Calculated properties

According to r2SCAN meta-GGA, the (10-12) surface of YCuSn (space group P63mc) has a surface energy per unit area of 1.21 J/m^2.
At the r2SCAN meta-GGA level, a (100)-oriented surface of orthorhombic ZrPdP (space group Pnma, no. 62) shows a surface energy per unit area of 1.77 J/m^2.
At the r2SCAN meta-GGA level, a (010)-oriented surface of orthorhombic ZrMoSi (space group Pnma, no. 62) shows a surface energy per unit area of 2.61 J/m^2.
At the r2SCAN meta-GGA level, the (110) surface of B2 PdAl (space group Pm-3m) shows a surface energy per unit area of 1.33 J/m^2.
According to r2SCAN meta-GGA, a (310)-oriented surface of bcc molybdenum has a surface energy per unit area of 3.36 J/m^2. Measurements on Mo (bcc, Im-3m) find a mean surface energy of 2.2 J/m².
At the r2SCAN meta-GGA level, the (001) surface of VZn3 (space group P4/mmm) shows a surface energy per unit area of 1.58 J/m^2.
According to r2SCAN meta-GGA, the (001) surface of Ti5Al3 (space group I4/mmm) has a surface energy per unit area of 2.08 J/m^2.
At the r2SCAN meta-GGA level, a (11-20)-oriented surface of α-quartz beryllium fluoride shows a surface energy per unit area of 0.89 J/m^2.
At the r2SCAN meta-GGA level, a (10-11)-oriented surface of hexagonal YCu2 (space group P6/mmm, no. 191) shows a surface energy per unit area of 1.21 J/m^2.
According to r2SCAN meta-GGA, a (114)-oriented surface of tetragonal YRu2B2C (space group I4/mmm, no. 139) has a surface energy per unit area of 1.85 J/m^2.
At the r2SCAN meta-GGA level, the (211) surface of La3Zn (space group Pm-3m) (remark: perhaps lowered by a distortion) shows a surface energy per unit area of 0.74 J/m^2.
At the r2SCAN meta-GGA level, a (110)-oriented surface of tetragonal Re4CoB (space group I422, no. 97) (no spin) shows a surface energy per unit area of 3.29 J/m^2.
At the r2SCAN meta-GGA level, a (010)-oriented surface of alpha-ZrPt shows a surface energy per unit area of 1.73 J/m^2.
At the r2SCAN meta-GGA level, a (111)-oriented surface of L12 YTl3 shows a surface energy per unit area of 0.55 J/m^2.
According to r2SCAN meta-GGA, a (10-10)-oriented surface of hexagonal SmMgIn (space group P-62m, no. 189) has a surface energy per unit area of 1.21 J/m^2.
At the GGA-PBE level, the (001) surface of NaAlGe (space group P4/nmm) shows a surface energy per unit area of 0.21 J/m^2.